First-principles data

Compound, Space group, System, Functional, IP [eV]
barium gallium tin arsenide (Ba2GaSnAs), P2_1/m, "(010) face, 9.2-Å-thick slab", MS0, 3.16